Simulation summary

We ran DFT-r2SCAN on FeCo10B3 [Fm-3m] and found that its net magnetic moment μ is 1.24 μB/atom. When ZnGeAsP [#9] (temperature: 300) is calculated with Boltzmann equation in r²SCAN, the lattice thermal conductivity (κ_xx + κ_yy + κ_zz)/3 at 300 K (r2SCAN, BTE) is 22.19 W/m·K, the smallest eigenvalue of the κ_L tensor at 300 K (r2SCAN-BTE) is 20.89 W/m·K, the highest-to-lowest directional ratio of lattice thermal conductivity κ_l at 300 K obtained by solving the BTE with r2SCAN force constants is 1.13, the mean phonon Γ/ω (r2SCAN, 300 K) is 0.7 % and the coherence fraction κ_C/(κ_P + κ_C) at 300 K from r2SCAN BTE calculations is 0.38 %.